Q: What does r2SCAN give for KLiCdO2 (space group #12)?
A: The modulus of rigidity (G) is 19.6 GPa and the Young's modulus of elasticity is 52.6 GPa.

Q: What does HSE06 give for RbKSiO3 (space group #40)?
A: The calculated band-gap energy is 5.41 eV.

Q: What does HSE06 give for Ni4TiGeO8 (space group #160)?
A: The calculated minimum direct energy gap is 2.99 eV, the volumetric mass density is 5.56 g/cm³ and the decomposition energy (negative if stable) is 79 meV/atom.

Task: estimate the r2SCAN result for Ta3Al2Si4(0 0 1) surface (space group #5).
Answer: surface energy per unit area 2.22 J/m²

Q: What does r2SCAN+U give for FeGeO3 clinopyroxene (space group C2/c)?
A: The volumetric mass density is 5.11 g/cm³ and the decomposition energy (negative if stable) is 8 meV/atom.

Task: estimate the AFQMC on cohesion (against r2SCAN) result for Ca3AsBr3 (space group Pm-3m).
Answer: change in cohesive energy on going from DFT to auxiliary-field QMC -0.08 eV per atom

Task: estimate the r2SCAN result for CsK2Au7 (space group Cmmm).
Answer: modulus of rigidity (G) 14 GPa and Young's modulus of elasticity 38 GPa

Q: What does r2SCAN give for LiFeP (space group #129)?
A: The volumetric mass density is 3.71 g/cm³, the decomposition energy (negative if stable) is -38 meV/atom, the atomization energy per atom is 3.81 eV per atom and the electronic density of states at the Fermi level N(EF) is 0.11 per eV per atom.

Q: What does r2SCAN give for WRu7 (space group #187)?
A: The magnetic moment per atom is 0.00 Bohr magnetons per atom.

Q: What does HSE06 give for Cs2PtH6 (space group Fm-3m)?
A: The calculated band-gap energy is 4.89 eV.

Task: estimate the r2SCAN result for Ti2Pd3(0 0 1) surface (space group #63).
Answer: vacuum work function 4.32 eV

Q: What does derived from diffusion Monte Carlo on cohesion (with LDA's fixed nodes) and from the RPA on formation and cohesion (on r2SCAN's orbitals) give for CaMg2P2 (space group #164)?
A: The RPA underestimation of the cohesive energy is 0.11 eV per atom.

Task: estimate the r2SCAN result for Hf3GaN (space group #63).
Answer: modulus of rigidity (G) 104 GPa and Young's modulus of elasticity 260 GPa

Task: estimate the r2SCAN+U result for KYMnWO6 (space group #4).
Answer: magnetic moment per atom 0.00 Bohr magnetons per atom

Task: estimate the HSE06 result for MnTi2O5 (space group #63).
Answer: calculated band-gap energy 2.93 eV

Q: What does r2SCAN give for Ba2CaB6O12(01-15) surface (space group #148)?
A: The surface energy per unit area is 0.45 J/m².